Simulation summary

| compound | space group | case | functional | remark | result |
|---|---|---|---|---|---|
| gaseous ZnEtI | - | name: ethyliodozinc | ωB97M-V//ωB97X-D3(BJ) | - | I 5p contribution to the hole orbital after ionisation without geometry relaxation 98 %; rms radius of the orbital vacated by ionization without geometry relaxation 1.5 Å |
| hydrolytic Si–N scission by the acid H3O⁺(aq) in a Si(OH)3-NHSi(OH)3 cluster representing silicon nitride | - | plus 3 explicit H2O, etchant conc. 1 M, proceeding associatively | PBE0-D3(BJ)/SMD//B3LYP-D4 | this method missed its lab check; ωB97M-V's Si-N barriers are far below those from measured etch rates | Gibbs free energy barrier at 25 °C (largest rise from the reactants or any preceding minimum) 41.7 kJ/mol; log10 of the Eyring rate constant per bond (s⁻¹) at 25 °C and 1 M etchant 5.5 |
| a single Ru adatom on Ti(0001) under 1.5% of biaxial compression | - | - | transition-state theory on r2SCAN+rVV10 with PBEsol's prefactor | not checked against measurements | single-path hopping rate in the most favorable direction at 25 °C 4e+08 s⁻¹; single-path hopping rate in the most favorable direction at 100 °C 2.3e+09 s⁻¹; single-path hopping rate in the most favorable direction at 250 °C 1.7e+10 s⁻¹; single-path hopping rate in the most favorable direction at 400 °C 5e+10 s⁻¹ |
| cubic carbon | Fd-3m | Ti(C), charge -1, spin 1/2, about D2d symmetry, nucleus: Ti with 12 C at 1.85 to 2.58 Å, part of the defect and with the most spin | HSE06 hybrid DFT | transition-metal guests' couplings missed their lab check; much of the isotropic part may be the PAW potential's error; the orbital term is left out, and may be large | smallest-magnitude principal value of the ⁴⁷Ti hyperfine tensor 9.31 MHz; principal titanium-47 hyperfine parameter of intermediate magnitude 9.31 MHz; largest-magnitude principal value of the ⁴⁷Ti hyperfine tensor 45.4 MHz; core correction A1c to the isotropic ⁴⁷Ti HFCC 43.0 MHz |
| α-cristobalite SiO2 (101) with silanol number αOH = 4.9 nm⁻² (single silanols) | - | intact adsorbed imidazole, coverage 0.61 × 10¹⁴ cm⁻² | r2SCAN on r2SCAN+rVV10 geometries | - | adsorbate-induced vacuum level shift relative to the adsorbate-free surface -0.17 eV |
| surface reaction MoF(ads) → Mo(ads) + F(ads) on Mo(111) | - | - | harmonic transition-state theory on rev-vdW-DF2 | this method missed its lab check on barriers | log₁₀ of the forward rate constant kf (s⁻¹) at 200 °C 7.8; log₁₀ of the forward rate constant kf (s⁻¹) at 300 °C 8.7; log₁₀ of the forward rate constant kf (s⁻¹) at 400 °C 9.3; log10 of the reverse reaction rate per site in s⁻¹ at unit coverages and 300 °C 10.8 |
| individual Cu atom on the (10-10) surface of Ru | - | - | transition-state theory on RPBE with PBEsol's prefactor | the same calculation in r2SCAN+rVV10 missed its lab check on barriers; the program warned about an electronic state; the slab's magnetism may be an artefact | single-path hopping rate in the most favorable direction at 25 °C 3.1e+08 s⁻¹; single-path hopping rate in the most favorable direction at 100 °C 2.2e+09 s⁻¹; single-path hopping rate in the most favorable direction at 250 °C 2e+10 s⁻¹; single-path hopping rate in the most favorable direction at 400 °C 7e+10 s⁻¹ |
| polar orthorhombic (Pca21) ZrO2 with Sr on 6.25% of the cation sites and compensating vacancies on 3.12% of the O sites | - | stress-free, one quasi-random Zr30Sr2O62 cell, single domain, axis 1 the long one and 3 along the polarization as counted from fluorite | r2SCAN+rVV10 | not checked against measurements | C11 339 GPa; C22 334 GPa; C33 340 GPa; C23 111 GPa; C13 107 GPa; C12 133 GPa |
| Si–Ge bond cleavage in SiH2(OH)-Ge(GeH3)3 (a cluster model of SiGe) by F⁻ in aqueous solution | - | plus 3 explicit H2O, etchant conc. 1 M, proceeding associatively | ωB97M-V/SMD//B3LYP-D4 | this method missed its lab check | free energy of the product complex with respect to the isolated reactants at 25 °C -36.4 kJ/mol |
| m-ZrO2(-111), initially bare, θ(HCl) = 3.0 nm⁻² | - | removal of one surface atom as ZrCl4(g), periodic surface cell, 1.33 nm² in area | r2SCAN+rVV10 | not checked against measurements; an upper bound | lowest-energy removal cost among the sites examined, any ligands taken off the surface 6.13 eV |
| cation-codoped polar orthorhombic ZrO2 containing Sc (6.25% of cation sites) and Ta (6.25% of cation sites) | - | zero stress, one Zr28Sc2Ta2O64 special quasirandom structure (SQS) | DFT (PBEsol) | not checked against measurements | K_VRH 204 GPa; GH 103 GPa |
| hexagonal rhenium | P63/mmc | H at a vacancy trap site | RPBE on rescaled r2SCAN geometries | not checked against measurements | log10 of the vacancy concentration per host atom required to trap 50% of the H at 100 °C -5.5; log10 of the vacancy concentration per host atom required to trap 50% of the H at 400 °C -3.1; log10 of the vacancy concentration per host atom required to trap 50% of the H at 800 °C -2.0 |
| clean (001) surface of C54-TiSi2 | - | reaction MoCl5 → MoCl4* + Cl* at a full inhibitor layer of acetic acid (bound by AcOH → C2H3O2* + H*; 3.2 per nm²), less one molecule per cell,, supercell area 1.57 nm², p_gas = 10 Pa | transition-state theory on r2SCAN+rVV10 | not checked against measurements; the slab has a lower form; with estimated vibrations | log10 of the net turnover frequency in s⁻¹ at 250 °C, neglecting competing reactions 4.1; log10 of the net turnover frequency in s⁻¹ at 400 °C, neglecting competing reactions 4.1; log10 of the net turnover frequency in s⁻¹ at 550 °C, neglecting competing reactions 4.0 |
| non-polar orthorhombic (Pbcn) HfO2 | - | clamped to the polar phase's (001) plane at -2% biaxial strain, in its own lowest orientation | r2SCAN+rVV10 | not checked against measurements | calculated bandgap 5.48 eV |
| OH-terminated amorphous InGaZnO4 (6.9 OH nm⁻²) | - | aniline adsorbed, supercell area 1.16 nm², p_gas = 10 Pa | transition-state theory on optB88-vdW//r2SCAN+rVV10 | not checked against measurements; one patch of a glass that a learned potential made; the slab has a lower form | log10 θeq of the intact molecule at 250 °C, neglecting reactions -4.1 |
| dissociation of adsorbed Cp into adsorbed cyclo[CCHCHCHCH] and an adsorbed H atom on the Si-terminated NbSi2(10-12) surface | - | - | optB88-vdW//rev-vdW-DF2 | not checked against measurements; the surface itself rearranges | reaction energy for separately adsorbed reactants and products -0.46 eV |
| gas-phase abstraction reaction of H atoms with HfF4 to give HfF3 and HF | - | - | PBE0-D3(BJ)//ωB97X-D3(BJ) | the same calculation in ωB97M-V missed its lab check on activation energies; the saddle lies below the separated products; strong spin-orbit coupling is left out | enthalpy of the doublet transition state relative to the separated reactants at 298 K 85.6 kJ/mol |
| a-Si3N4 with 4.3 NH2/nm² and 4.3 NH/nm² | - | H2 adsorbed on a full inhibitor layer of trichloro(propyl)silane (bound by Si(nPr)Cl3 + H* → SiC3H7Cl2* + HCl; 2.6 per nm²), supercell area 1.16 nm², p_gas = 10 Pa | transition-state theory on ωB97M-V//r2SCAN+rVV10 | r2SCAN+rVV10 missed its lab check on layers' densities and losses; one patch of a glass that a learned potential made; the slab has a lower form | log10 θeq of the intact molecule at 250 °C, neglecting reactions -7.6 |
| otherwise clean Si(001)-2×1, with its top layer of Ge | - | reaction Si2H5* → SiH2* + SiH3* (decomposition of an adsorbed fragment; the group's SiH3 moves to a surface Ge atom that is three or more bonds from its site, and its Si atom bonds to a surface Ge atom that is two bonds from its site) at the two atoms of one dimer (Ge-Si2H5 and Ge-H), 2.36 nm² cell | RPBE//r2SCAN+rVV10 | not checked against measurements; a state with two lone dangling bonds may have a lower, spin-polarized form | net energy change on reaction, ΔE 0.59 eV |
| HCl adsorbed on bare bixbyite Y2O3(111) | - | coverage 0.52 per nm², intact | r2SCAN+rVV10 | at best metastable, as a reacted form is lower in r2SCAN+rVV10 | shortest Cl-Y bond length between adsorbate and surface 3.26 Å; largest change in Cl-H bond length on adsorption 0.009 Å |
| amorphous 4:1:1 indium-gallium-zinc oxide | - | Ga atom (bonded to 5 O; 2.22 Å from the defect) at an O vacancy (charge +2; the missing O was bonded to 2 In and 2 Ga; nearest metals Ga at 2.2 Å, In at 2.3 Å, In at 2.5 Å, Ga at 2.8 Å and Zn at 3.3 Å) | r2SCAN meta-GGA | such values missed their lab check; a learned potential made the glass; includes a lasting rearrangement of the glass | ⁷¹Ga quadrupolar coupling constant C_Q 19.5 MHz; EFG asymmetry parameter η 0.35 |
| NiAs-type PtPb | - | - | r2SCAN meta-GGA | not checked against measurements | Pt s-state weight in the summed PDOS at EF 8 %; Pt-p fraction of the projected DOS at the Fermi energy 2 %; Pt d-state weight in the summed PDOS at EF 33 %; Pb s-state weight in the summed PDOS at EF 13 %; Pb-p fraction of the projected DOS at the Fermi energy 44 % |
| solid Ru(tfac)2(CO)2 | - | molecular crystal in P-1 with Z = 2 in the primitive cell, ordered approximant of a disordered structure | rev-vdW-DF2 | - | ρ 1.958 g cm⁻³; lowest optical phonon frequency ω_opt(Γ) 16 cm^-1 |
| alpha-Al2O3 | R-3c | Sn on Al's site, charge -1, atom: Al with 6 O at 1.90 to 1.93 Å, 3.0 Å from the defect | r2SCAN meta-GGA | - | net Bader charge on Al in the ground state 2.51 e; defect-induced change in the Bader charge on aluminum 0.00 e |